Within G0W0@HSE06, B2 TlCl (after r2SCAN+rVV10 structural relaxation) is found to have a calculated smallest direct gap of 3.77 eV. Experiment gives TlCl (Pm-3m) a smallest direct gap of 3.42 eV.